crystal; system; functional; remark; result
amorphous SiO2 surface with an OH density of 4.1 nm⁻²; "reaction Ru(chd)(CO)3 → Ru(chd)(CO)2* + CO (Ru(chd)(CO)3 = tricarbonyl(1,3-cyclohexadiene)ruthenium) at a full inhibitor layer of butylphosphonic acid (bound by BuPO3H2 + OH* → PC4H10O3* + H2O; 3.4 per nm²), less one molecule per cell,, cell footprint 1.45 nm²"; r²SCAN+rVV10; "not checked against measurements; from a constrained structure, not a true saddle; one patch of a glass that a learned potential made; the slab has a lower form"; "E_TS relative to the separated reactants 1.39 eV; transition-state energy relative to the adsorbed state 2.23 eV; shift of the transition-state energy by the inhibitor, inhibited less uninhibited surface, each at its best site 0.51 eV"
amorphous Al2O3 with 7.2 OH per nm²; reaction O-H* + SiH3Me → O-SiH2Me* + H2 (SiH3Me = methylsilane), 1.11 nm² cell; optB88-vdW//r²SCAN+rVV10; "r2SCAN+rVV10 missed its lab check on barriers; a higher saddle may lie on the way; one patch of a glass that a learned potential made; other bonds change too; the slab has a lower form"; E_TS relative to the separated reactants 0.27 eV
Ru (0001), bare; "reaction [C6H17N2Si]* + Ru(dmbd)(CO)3 → [C6H17N2Si]Ru(dmbd)(CO)2* + CO (Ru(dmbd)(CO)3 = tricarbonyl(2,3-dimethylbutadiene)ruthenium) at a full inhibitor layer of bis(dimethylamino)dimethylsilane (bound by SiMe2(NMe2)2 → SiC6H17N2* + ½ H2; 1.9 per nm²), cell footprint 1.57 nm²"; r²SCAN+rVV10; "not checked against measurements; an unconfirmed saddle"; "E_TS relative to the separated reactants 1.05 eV; transition-state energy relative to the adsorbed state 1.60 eV"
non-crystalline Si3N4 with 4.3 surface NH2 and 4.3 surface NH per square nanometer; reaction N-H* + Si2Cl6 → N-SiCl3* + SiHCl3, cell footprint 1.16 nm²; HSE06-D3(BJ)//r²SCAN+rVV10; "r2SCAN+rVV10 missed its lab check on barriers; a higher saddle may lie on the way; its edge-sharing tetrahedra may be unusually reactive; one patch of a glass that a learned potential made; the slab has a lower form"; E_TS relative to the separated reactants -0.68 eV
non-crystalline Si2N2O; reaction Si-O + HF → Si-F + H-O of one molecule with one Si-O bond, site selected for a low-energy activated complex, Si–O distance 1.63 Å, first shell of 3 O and 1 N for the attacked Si and 2 Si for the leaving O, Si–O–Si = 122°; r²SCAN on r²SCAN+rVV10 geometries; "barely checked against measurements; a learned potential made the glass; probably about 0.2 eV too low, to judge by coupled cluster on molecules; the attacked bond doesn't fully break"; "energy of the transition state with respect to the separated reactants (free molecule and glass) 0.47 eV; reaction barrier measured from the molecule's most stable state beside the bond 0.89 eV"
amorphous HfO2 surface with an OH density of 6.7 nm⁻²; "reaction O-H* + HfCl4 → O-HfCl3* + HCl at a full inhibitor layer of hexanethiol (bound by HexSH + OH* → C6H13S* + H2O; 4.2 per nm²), cell footprint 1.19 nm²"; r²SCAN+rVV10; "not checked against measurements; from a constrained structure, not a true saddle; one patch of a glass that a learned potential made; the true top may be higher"; "E_TS relative to the separated reactants 0.36 eV; transition-state energy relative to the adsorbed state 1.12 eV; shift of the transition-state energy by the inhibitor, inhibited less uninhibited surface, each at its best site 2.01 eV"
bare W(110); "reaction HfCp2Me2 → Hf(C5H5)2Me* + Me* (HfCp2Me2 = bis(cyclopentadienyl)dimethylhafnium) at a full inhibitor layer of acetylacetone (enol) (bound by Hacac → C5H7O2* + ½ H2; 2.7 per nm²), 1.48 nm² cell"; r²SCAN+rVV10; "not checked against measurements; from a constrained structure, not a true saddle; the inhibitors move aside, over an unknown barrier"; "E_TS relative to the separated reactants 2.07 eV; transition-state energy relative to the adsorbed state 2.76 eV; shift of the transition-state energy by the inhibitor, inhibited less uninhibited surface, each at its best site 4.47 eV"
borophosphosilicate glass with three B and two P to 14 Si (modelled as Si28B6P4O75); reaction Si-O + HF → Si-F + H-O of one molecule with one Si-O bond, at one 1.61 Å bond picked as typical, with the attacked Si bonded to 4 O, and the leaving O to 2 Si at an angle of 137° to the bond; r²SCAN+rVV10; "barely checked against measurements; the glass is a bond-switching model; probably about 0.2 eV too low, to judge by coupled cluster on molecules; the highest of 2 saddles"; "energy of the transition state with respect to the separated reactants (free molecule and glass) 0.84 eV; reaction barrier measured from the molecule's most stable state beside the bond 1.14 eV"
organosilicate glass (SiCOH) with CH3/Si = 1 (Si22C22O33H66 model); reaction Si-O + HBr → Si-Br + H-O of one molecule with one Si-O bond, search over bonds of this kind, lowest result; r²SCAN+rVV10; "barely checked against measurements; the glass is a bond-switching model; probably about 0.2 eV too low, to judge by coupled cluster on molecules"; energy of the transition state with respect to the separated reactants (free molecule and glass) 0.77 eV
organosilicate glass (SiCOH) with two methyl groups to three Si (modelled as Si27C18O45H54); reaction Si-O + HF → Si-F + H-O of one molecule with one Si-O bond, mean over 3 typical bonds; rev-vdW-DF2 on r²SCAN+rVV10 geometries; "barely checked against measurements; the glass is a bond-switching model; probably about 0.2 eV too low, to judge by coupled cluster on molecules"; "energy of the transition state with respect to the separated reactants (free molecule and glass) 0.93 eV; reaction barrier measured from the molecule's most stable state beside the bond 1.06 eV"
bare Co(0001); "reaction Hf(NMe2)4 → C8H23HfN4* + H* (by C-H scission; Hf(NMe2)4 = tetrakis(dimethylamido)hafnium) at a full inhibitor layer of (dimethylamino)trimethylsilane (bound by SiMe3(NMe2) → SiC5H14N* + ½ H2; 2.0 per nm²), less one molecule per cell,, 1.47 nm² cell"; optB88-vdW//r²SCAN+rVV10; "not checked against measurements; an unconfirmed saddle"; "E_TS relative to the separated reactants -0.70 eV; transition-state energy relative to the adsorbed state 0.67 eV"
Mo (110), bare; "reaction GaMe3 → GaMe2* + Me* (GaMe3 = trimethylgallium) at a full inhibitor layer of (dimethylamino)trimethylsilane (bound by SiMe3(NMe2) → SiC5H14N* + ½ H2; 2.0 per nm²), less one molecule per cell,, cell footprint 1.54 nm²"; optB88-vdW//r²SCAN+rVV10; "not checked against measurements; from a constrained structure, not a true saddle; the true top may be higher"; "E_TS relative to the separated reactants -1.50 eV; transition-state energy relative to the adsorbed state 0.18 eV"
bare TiN(100); "reaction Hf(NMe2)4 → C8H23HfN4* + H* (by C-H scission, on the surface's metal atoms; Hf(NMe2)4 = tetrakis(dimethylamido)hafnium) at a full inhibitor layer of butanethiol (bound by BuSH → C4H9S* + ½ H2; 5.6 per nm²), less one molecule per cell,, 1.78 nm² cell"; optB88-vdW//r²SCAN+rVV10; "not checked against measurements; from a constrained structure, not a true saddle; the reference layer relaxed to a lower form"; "E_TS relative to the separated reactants 2.62 eV; shift of the transition-state energy by the inhibitor, inhibited less uninhibited surface, each at its best site 4.39 eV"
Cu (111), bare; "reaction Ru(EtCp)2 → C14H17Ru* + H* (by C-H scission; Ru(EtCp)2 = bis(ethylcyclopentadienyl)ruthenium) at a full inhibitor layer of pyrrole (bound by pyrrole → C4H4N* + ½ H2; 4.0 per nm²), cell footprint 1.48 nm²"; optB88-vdW//r²SCAN+rVV10; not checked against measurements; "E_TS relative to the separated reactants 0.72 eV; transition-state energy relative to the adsorbed state 1.96 eV; shift of the transition-state energy by the inhibitor, inhibited less uninhibited surface, each at its best site 0.54 eV"
amorphous Ta2O5 surface with an OH density of 4.7 nm⁻²; "reaction O-[C3H9Si]* + HfCl4 → O-HfCl3* + [C3H9Si]Cl at a full inhibitor layer of (dimethylamino)trimethylsilane (bound by SiMe3(NMe2) + H* → SiC3H9* + C2H7N; 3.9 per nm²), less one molecule per cell,, cell footprint 1.27 nm²"; rev-vdW-DF2//r²SCAN+rVV10; "not checked against measurements; one patch of a glass that a learned potential made; the slab has a lower form"; "E_TS relative to the separated reactants 1.38 eV; transition-state energy relative to the adsorbed state 1.97 eV; energy of the adsorbed products relative to the separated reactants 0.54 eV; net reaction energy with reactants and products at infinite separation 0.01 eV"
amorphous Si40O40N18C10H14 cell representing SiOCN with 11 at.% H; reaction Si-O + NH3 → Si-NH2 + H-O of one molecule with one Si-O bond, search over bonds of this kind, lowest result; PBE0-D3(BJ) on r²SCAN+rVV10 geometries; "barely checked against measurements; the glass is a bond-switching model; probably about 0.2 eV too low, to judge by coupled cluster on molecules"; energy of the transition state with respect to the separated reactants (free molecule and glass) 0.33 eV